Calculated properties

When an O atom (bonded to 3 In and 1 Zn at 2.05 to 2.24 Å) in amorphous In-Ga-Zn oxide (In:Ga:Zn = 2:1:1) (defect-free, quenched sample 2) is calculated with LAK on r²SCAN geometries (remark: such values missed their lab check; a learned potential made the glass), the C_Q(¹⁷O) is -2.39 MHz.
We ran HSE06 on r²SCAN geometries on an O atom (bonded to 2 In and 1 Ga at 1.90 to 2.13 Å) in amorphous mixed oxide of indium, gallium and zinc in the atomic proportions 3:2:1 (defect-free, melt-quenched sample 1) (remark: such values missed their lab check; a learned potential made the glass) and found that its C_Q(¹⁷O) is 4.78 MHz.
When an O atom (bonded to 1 Ga and 2 Zn; 3.74 Å from the defect) at interstitial H (charge +1; as a hydroxyl; nearest metals Ga at 2.5 Å, Zn at 2.7 Å, Zn at 2.7 Å, In at 2.8 Å and Zn at 2.8 Å) in amorphous InGaZnO4 cooled from the melt at 3 K/ps is calculated with HSE06 on r²SCAN geometries (remark: such values missed their lab check; a learned potential made the glass), the C_Q(¹⁷O) is 3.93 MHz.
We ran r2SCAN meta-GGA on an O atom (of a hydroxyl; neighbours In at 2.13 Å (which has 6 O), In at 2.27 Å (6 O), In at 2.30 Å (6 O); H at 1.003 Å; 1.0 Å from the defect) at interstitial H (charge +1; as a hydroxyl; nearest metals In at 2.5 Å, In at 2.7 Å, In at 2.7 Å, In at 2.9 Å and In at 3.0 Å) in a-In-Ga-O (cation ratio In:Ga = 3:1) (remark: such values missed their lab check; a learned potential made the glass; includes a lasting rearrangement of the glass) and found that its C_Q(¹⁷O) is -3.79 MHz and its electric field gradient asymmetry parameter is 0.61.
When an O atom (bonded to 3 Ga at 1.84 to 2.01 Å) (the higher in coupling of 2 such) in amorphous Ga2O3 (a-Ga2O3) (defect-free, melt-quenched sample 3) is calculated with r²SCAN with semicore states (remark: such values missed their lab check; a learned potential made the glass), the C_Q(¹⁷O) is 6.10 MHz.
We ran r2SCAN meta-GGA on an O atom (bonded to 1 In and 2 Ga; 2.84 Å from the defect) at an O vacancy holding one H (charge +1; as H on metal; the missing O was bonded to 1 Ga and 2 Zn; nearest metals Ga at 1.8 Å, Zn at 1.9 Å, Zn at 2.3 Å, Zn at 2.6 Å and Ga at 3.3 Å) in amorphous mixed oxide of indium, gallium and zinc in the atomic proportions 1:3:6 (remark: such values missed their lab check; a learned potential made the glass) and found that its C_Q(¹⁷O) is 5.13 MHz and its electric field gradient asymmetry parameter is 0.21.
We ran r²SCAN with semicore states on an O atom (bonded to 3 In at 2.07 to 2.12 Å) in amorphous In-Ga-Zn oxide (In:Ga:Zn = 3:1:1) (defect-free, quenched sample 2) (remark: such values missed their lab check; a learned potential made the glass) and found that its C_Q(¹⁷O) is 6.08 MHz.
We ran r2SCAN meta-GGA on an O atom (bonded to 4 In; 3.92 Å from the defect) at an O vacancy holding one H (charge -1; as H on metal; the missing O was bonded to 4 In; nearest metals Ga at 1.7 Å, In at 1.7 Å, In at 1.8 Å, In at 3.2 Å and Zn at 3.6 Å) in amorphous mixed oxide of indium, gallium and zinc in the atomic proportions 4:1:1 (remark: such values missed their lab check; a learned potential made the glass; it may ionize in a larger cell; metals trap two of the electrons, and in HSE06 such forms are almost never as stable as charge +1) and found that its C_Q(¹⁷O) is -2.48 MHz and its electric field gradient asymmetry parameter is 0.50.
We ran r2SCAN meta-GGA on an O atom (bonded to 1 In, 1 Ga and 2 Zn at 1.86 to 2.42 Å) in amorphous mixed oxide of indium, gallium and zinc in the atomic proportions 3:1:2 (defect-free, melt-quenched sample 5) (remark: such values missed their lab check; a learned potential made the glass) and found that its C_Q(¹⁷O) is 3.74 MHz and its electric field gradient asymmetry parameter is 0.26.
When an O atom (bonded to 2 In, 1 Ga and 1 Zn; 2.62 Å from the defect) at interstitial H (charge -1; as H on metal; nearest metals In at 1.8 Å, Zn at 2.2 Å, Zn at 2.9 Å, Zn at 2.9 Å and Ga at 3.1 Å) in amorphous mixed oxide of indium, gallium and zinc in the atomic proportions 1:3:2 is calculated with HSE06 on r²SCAN geometries (remark: such values missed their lab check; a learned potential made the glass; usually not the lowest form at this charge; includes a lasting rearrangement of the glass), the C_Q(¹⁷O) is 3.20 MHz.
We ran r2SCAN meta-GGA on an O atom (bonded to 1 In and 2 Ga; 2.60 Å from the defect) at interstitial H (charge +1; as a hydroxyl; nearest metals Ga at 2.4 Å, Zn at 2.5 Å, Ga at 3.2 Å, In at 3.3 Å and In at 3.6 Å) in amorphous In-Ga-Zn oxide (In:Ga:Zn = 1:1:2) (remark: such values missed their lab check; a learned potential made the glass) and found that its C_Q(¹⁷O) is 4.97 MHz and its electric field gradient asymmetry parameter is 0.55.
We ran LAK on r²SCAN geometries on an O atom (bonded to 3 In and 1 Zn; 2.60 Å from the defect) at interstitial H (charge +1; as a hydroxyl; nearest metals Zn at 2.3 Å, In at 2.5 Å, Zn at 2.6 Å, In at 2.6 Å and In at 2.8 Å) in amorphous mixed oxide of indium, gallium and zinc in the atomic proportions 2:2:1 (remark: such values missed their lab check; a learned potential made the glass) and found that its C_Q(¹⁷O) is -2.50 MHz.
When an O atom (bonded to 1 In and 3 Zn; 2.93 Å from the defect) at an O vacancy holding two H (charge +2; as one H on metal and a hydroxyl; the missing O was bonded to 3 In and 1 Zn; nearest metals Zn at 2.1 Å, In at 2.1 Å, In at 2.2 Å, In at 2.7 Å and Zn at 2.8 Å) in a-In-Zn-O (cation ratio In:Zn = 1:3) is calculated with HSE06 on r²SCAN geometries (remark: such values missed their lab check; a learned potential made the glass), the C_Q(¹⁷O) is 3.39 MHz.
We ran HSE06 on r²SCAN geometries on an O atom (bonded to 1 In and 2 Ga; to 1 In and 3 Ga without the defect; 3.27 Å from the defect) at interstitial H (charge +1; as a hydroxyl; nearest metals Ga at 2.6 Å, Zn at 2.6 Å, Ga at 2.6 Å, Ga at 2.9 Å and Ga at 3.3 Å) in amorphous In-Ga-Zn oxide (In:Ga:Zn = 2:3:1) (remark: such values missed their lab check; a learned potential made the glass) and found that its C_Q(¹⁷O) is 5.05 MHz.
When an O atom (bonded to 2 In and 1 Ga; 2.79 Å from the defect) at an O vacancy (charge +2; the missing O was bonded to 1 In and 3 Zn; nearest metals Zn at 1.8 Å, Zn at 2.7 Å, In at 3.1 Å, Zn at 3.5 Å and Ga at 3.6 Å) in amorphous mixed oxide of indium, gallium and zinc in the atomic proportions 2:1:2 is calculated with HSE06 on r²SCAN geometries (remark: such values missed their lab check; a learned potential made the glass; includes a lasting rearrangement of the glass), the C_Q(¹⁷O) is 4.95 MHz.